Simulation summary

C in Fd-3m, osmium substitutional (Os_C), charge +1, spin 1/2, about D2d symmetry, nucleus: C with 3 C at 1.51 to 1.52 Å and 1 Os at 1.83 Å, 1.83 Å from the atom with the most spin, mean of 4 alike / hybrid DFT (HSE06) / principal ¹³C hyperfine value (smallest in size) -12.4 MHz / principal ¹³C hyperfine value (middle in size) -16.0 MHz / principal ¹³C hyperfine value (largest in size) -16.4 MHz / core-polarization part of the isotropic ¹³C hyperfine coupling 1.88 MHz